Computed values

crystal, space group, system, functional, remark, result
Hf3NbO8, Pm-3m, under 1.5 GPa pressure, GGA-PBE, "doubtful: the average over energy may be far from the value at the Fermi level itself, and can even change the other way", "near-Fermi-level density of states (DOS, window half-width ≈ 0.4 eV) 0.328 states/eV per atom"
HfZrTi2N4, Pmmm, -, r²SCAN, -, V/N 10.8 Å³ per atom
LaPb2NbO6, P4/mmm, -, LAK, doubtful: it includes the strain energy of another functional's geometry, formation energy from the elements -2.17 eV/atom
CuAgCl2, P-4m2, -, GGA-PBE, -, hole effective mass (harmonic mean over directions) 0.686 m_0
NbWTe4, -, "2D sheet, biaxial in-plane strain ε = +1.5%", GGA-PBE, -, wavenumber of the lowest-lying optical phonon at the Brillouin zone centre (negative if imaginary) 66.37 cm⁻¹
In2Ga2PAs3, R3m, -, DFT-LDA, -, cell length a 4.077 Å; cell length c 40.21 Å; calculated density 5.377 g/cm^3; average nearest-neighbor distance 2.462 Å
Ge5SiN8, I-4, -3% isotropic strain within the (001) plane, MACE-MPA-0+D3(BJ) (machine-learned potential), -, strain energy 15.16 meV per atom; average in-plane stress (tensile positive) -6.939 GPa
YB6, Pm-3m, -, GGA-PBE, -, V/N 9.8 Å³ per atom
Ru2GeSi, Fm-3m, -, GGA-PBE, -, formation energy from the elements -0.40 eV/atom
TiMoN2, R-3m, -, GGA-PBEsol, -, V/N 9.6 Å³ per atom
SiGe, Cm, -, GGA-PBE, -, formation energy from the elements 0.02 eV/atom
LiAsO2, P4mm, -, GGA-PBE, -, computed E_g (direct) 1.594 eV
Zr6NiZn, Pm-3, -, GGA-PBE, -, V/N 20.2 Å³ per atom
SnSbF, P-6m2, -, GGA-PBEsol, -, "near-Fermi-level density of states (DOS, window half-width ≈ 0.2 eV) 0.470 states/eV per atom; mean carrier speed at the Fermi energy 7.046 10⁵ m/s"
MnTe, P63/mmc, under 2 GPa pressure, r²SCAN, -, magnetization M 0.00 μ_B/atom
CdZnSSe, Pmm2, -, GGA-PBEsol, -, hole effective mass (harmonic mean over directions) 0.232 m_0